A neutral In vacancy (V_In) (4-fold site) in InGaO3 (Cm) (30-atom cell) was studied in PBE0@PBE, where its calculated gap between the highest occupied and lowest unoccupied levels equals 1.648 eV, its total magnetic moment per cell equals 3 Bohr magnetons and its maximum site-projected spin moment equals 0.469 Bohr magnetons.
A neutral W vacancy (next to 6 S) in WSSe (P-6m2) (24-atom cell, from the pure elements) was studied in LDA (remark: doubtful: it includes the strain energy of another functional's geometry), where its defect formation energy equals 6.46 eV.
A neutral vanadium vacancy (Vac_V) in AlB2-type vanadium diboride (P6/mmm) (24-atom cell) was studied in GGA-PBE, where its electronic DOS in a window of about ±0.4 eV centered on the Fermi energy equals 0.327 states/eV per atom.
Within PW91, MgScPtSi(10-10) surface (P63mc) (11.2 Å film) (remark: doubtful: it includes the strain energy of another functional's geometry) is found to have a specific surface energy of 1.31 J/m2.
ordered In0.6Ga0.2Al0.2P0.2As0.8 (Cm) was studied in GGA-PBEsol, where its formation energy from the elements equals -0.26 eV/atom.
A 2D form of ordered Hf0.8Zr0.2Se2 (C2/m) (1 layer) was studied in LDA, where its E_vac − E_VBM equals 5.91 eV.
Within WC, a neutral Y vacancy (V_Y) in YScB2O6 (R-3) (40-atom cell) is found to have a total magnetic moment per cell of 3 Bohr magnetons and a maximum site-projected spin moment of 0.299 Bohr magnetons.
ordered CdSe0.5Te0.5(11-20) surface (P3m1) (4.5 Å film) was studied in r²SCAN, where its E_vac − E_VBM equals 5.97 eV.
A 2D form of ordered ZrSnS2.5Se1.5 (Pm) (2 layers) was studied in PBE+D3(BJ) (remark: doubtful), where its work function φ equals 6.01 eV.
W2MoGe2Si4 (Imm2) was studied in SevenNet-l3i5 (machine-learned potential), where its formation energy from the elements equals -0.26 eV/atom.
Within GGA-PBE, P-site Si (Si_P) in ordered LiZnP0.5As0.5 (R3m) (under +1.2% of biaxial strain in the (0001) plane ({111} on the underlying cubic axes), 1 in 4) is found to have an a-axis lattice constant of 4.196 Å, a lattice constant c of 20.23 Å, a doped-site bond distance d_avg, averaged over the 8 nearest neighbours of 2.528 Å and a change in cell volume per atom of 0.144 %.
Cl-site Se (Se_Cl) in β-magnesium dichloride (under +1% of biaxial strain in the (0001) plane, 1 in 36) was studied in rVV10, where its total magnetic moment per cell equals 1 Bohr magnetons and its maximum site-projected spin moment equals 0.479 Bohr magnetons.
The (11-20) surface of Cd2AsBr (P3m1) (8.9 Å film) was studied in GGA-PBEsol, where its mean nearest-neighbour distance equals 2.582 Å, its extent of the slab's atomic coordinates along the surface normal equals 7.703 Å and its minimum nearest-neighbour distance equals 2.504 Å.
Within LDA, C substituting for B in W2B (I4/mcm) (25% C) is found to have an electronic DOS in a window of about ±0.4 eV centered on the Fermi energy of 0.563 states/eV per atom.
titania(0 1 0) surface (Pnma) (7.4 Å film) was studied in LDA, where its E_vac − E_VBM equals 8.04 eV. When TiO2 (phase not stated) is measured, the ionisation energy is 7.3 eV.
PdAuSn2 (P-3m1) was studied in SevenNet-l3i5 (machine-learned potential), where its formation energy from the elements equals -0.36 eV/atom.
Within HSE06@PBE, zirconium dioxide(1 0 0) surface (P42/nmc) (10.7 Å film) is found to have an EA of 1.45 eV. Experiment gives ZrO2 (phase not stated) an electron affinity of 2.5 eV.
A (010) surface slab of Be3ZnO4 (about 10 Å thick (on the ordered crystal's own axes), with Se for the outermost O) was studied in LDA (remark: doubtful), where its work function φ equals 5.47 eV.
Within GGA-PBE, Zn2SeS (P-4m2) is found to have a V/N of 21.8 Å³ per atom.
Within LDA, Mg2ZnO3(10-10) surface (P-3m1) (5.1 Å film) is found to have an E_vac − E_VBM of 6.06 eV.
Within GGA-PBEsol, Ti4PdPt3Sn3Si (R3m) is found to have a me* of 1.32 mₑ.
Within LDA, CSi3 (P3m1) is found to have an electronic DOS in a window of about ±0.2 eV centered on the Fermi energy of 0.165 states/eV per atom.
Neutral As on the Ga site (As_Ga) in InGaNAs (R3m) (28-atom cell) was studied in GGA-PBEsol, where its average outward displacement of the defect's nearest neighbors equals 0.009 Å and its largest displacement of a host atom equals 0.066 Å.
Within PBE+D3(BJ), ZrMoS4 (P-6m2) (under -1.6% of biaxial strain in the (0001) plane) is found to have an electronic DOS in a window of about ±0.4 eV centered on the Fermi energy of 0.185 states/eV per atom.